First-principles data

With r²SCAN, we obtain for Ar_{i} in t-HfO2 (remark: this charge state isn't settled) a d_min(Ar–O), q = +2 of 2.34 Å, a d_min(Ar–O), q = 0 of 2.44 Å and a d_min(Ar–O), q = -1 of 2.44 Å.